Computed values

crystal & space group & system & functional & remark & result & measured \\
\hline
TlNO$_2$ & P3$_1$21 & (10$\bar{1}$0) facet, film 6.4 angstroms in thickness & r²SCAN+rVV10 & doubtful: it includes the strain energy of another functional's geometry & surface energy per unit area 0.24 J m⁻² & - \\
Ti$_6$C$_5$O & C2/m & neutral vacancy on the Ti sublattice (site 2 of 2), supercell of 36 atoms & optPBE-vdW & - & DOS near E$_F$ (about ±0.4 eV) 0.238 states/eV per atom & - \\
ordered TiRu$_2$Sn$_{0.5}$Ge$_{0.5}$ & P4/mmm & - & DFT-r2SCAN & - & E$_{mix}$ (ref. TiRu$_2$Ge and TiRu$_2$Sn, both Fm$\bar{3}$m) 15.35 meV per atom & - \\
ScPt$_2$Zn & P6$_3$/mmc & (10$\bar{1}$0) facet, film 11.1 angstroms in thickness & DFT-r2SCAN & - & DOS near E$_F$ (about ±0.2 eV) 0.453 states/eV per atom & - \\
ordered Mg$_{0.75}$Zn$_{0.25}$Se & I$\bar{4}$2m & - & PET-OMat-S (machine-learned potential) & - & volume 26.1 Å³ per atom & - \\
Na3Ca2TaO6 & Fddd & (001) surface, 9.8 Å film & DFT-HSE06 & - & mean nearest-neighbor separation 2.132 Å; z$_{max}$ − z$_{min}$ of the slab's atomic positions 8.015 Å; smallest interatomic separation 1.949 Å & - \\
Mg$_2$HfGeO$_6$ & R3 & - & DFT-HSE06 & - & density ρ 6.277 g/cm3; mean nearest-neighbor separation 1.949 Å; cell length a 5.123 Å; unit-cell parameter c 13.82 Å; average distance d$_{avg}$ from Ge to the 6 nearest atoms 1.919 Å; average distance d$_{avg}$ from Hf to the 6 nearest atoms 2.078 Å & - \\
ordered Ga$_{0.2}$Al$_{0.8}$As$_{0.6}$Sb$_{0.4}$ & I$\bar{4}$m2 & - & DFT-PBEsol & - & calculated E$_g$ 0.79 eV & - \\
C15 ZrCo$_2$ & Fd$\bar{3}$m & - & r²SCAN+rVV10 & - & DOS near E$_F$ (about ±0.4 eV) 1.182 states/eV per atom & - \\
hexagonal close-packed Ni & - & - & WC & - & total magnetic moment per atom 0.61 μ_B/atom & Ni (fcc, Fm-3m): saturation moment per atom = 0.62 μB \\
Zr$_2$Ti$_2$C$_3$ & C2/m & (001) facet, film 5.3 angstroms in thickness & DFT-PBEsol & - & surface energy per unit area 2.24 J m⁻² & - \\
Fr2BeSe2 & Ibam & Cu substituting for Be, 1 in 6 & DFT-r2SCAN & - & substitutional energy 1.59 eV & - \\
MgYAu4Zn2 & R-3m & (11-20) surface, 4.5 Å film & BEEF-vdW & doubtful: it includes the strain energy of another functional's geometry & surface energy per unit area 0.81 J m⁻² & - \\
La$_2$Cu$_3$GaGe$_4$ & P$\bar{4}$m2 & neutral Cu-on-Ge antisite (site 1 of 3), supercell of 30 atoms & BEEF-vdW & - & DOS near E$_F$ (about ±0.4 eV) 0.319 states/eV per atom & - \\
Y$_2$HfN$_3$ & I4/mmm & neutral vacancy on the N sublattice (next to 4 Hf and 2 Y), supercell of 30 atoms & DFT-PBEsol & - & DOS near E$_F$ (about ±0.4 eV) 0.206 states/eV per atom & - \\
Co3Si & I4/mcm & (101) surface, 6.0 Å film & DFT-r2SCAN & - & work function 4.89 eV & - \\
Nb$_3$W$_5$ & Im$\bar{3}$m & neutral interstitial H atom, supercell of 32 atoms & DFT-HSE06 & - & DOS near E$_F$ (about ±0.4 eV) 0.391 states/eV per atom & - \\
Ti$_4$Ru$_5$Ga & P4/mmm & (110) facet, film 6.5 angstroms in thickness & DFT-HSE06 & - & work function 4.55 eV & - \\
Ba3SrAg4As2Sb2 & Cm & - & DFT-PBEsol & - & DOS near E$_F$ (about ±0.4 eV) 0.158 states/eV per atom; E$_{mix}$ (ref. Ba$_2$Ag$_2$AsSb and Sr$_2$Ag$_2$AsSb, both P$\bar{6}$m2) 2.788 meV per atom & - \\
YTlGeBr$_6$ & P312 & neutral Tl self-interstitial, supercell of 27 atoms & optB86b-vdW & - & net spin magnetic moment per cell 0.996 μ_B; largest local spin magnetic moment μ$_{spin}$ 0.113 μ_B & - \\
TiMo2SiC4 & P3m1 & (11-20) surface, 5.0 Å film & DFT-r2SCAN & - & mean nearest-neighbor separation 1.895 Å; z$_{max}$ − z$_{min}$ of the slab's atomic positions 3.628 Å; smallest interatomic separation 1.800 Å & - \\
MnPt$_3$Sb$_8$ & R$\bar{3}$ & - & DFT-HSE06 & not the ground state; doubtful: it includes the strain energy of another functional's geometry & formation energy from the elements -0.44 eV per atom & - \\
La$_2$Ir$_2$Pt$_2$P$_3$ & I$\bar{4}$m2 & (100) facet, film 8.2 angstroms in thickness & DFT-r2SCAN & - & DOS near E$_F$ (about ±0.2 eV) 0.454 states/eV per atom & - \\
CoAg2Cu & Cm & Zn substituting for Cu, 1 in 9 & r²SCAN+rVV10 & - & DOS near E$_F$ (about ±0.4 eV) 0.434 states/eV per atom; degree of spin polarisation around E$_F$ -34.12 %; net spin magnetic moment per cell 17.11 μ_B; largest local spin magnetic moment μ$_{spin}$ 2.043 μ_B & - \\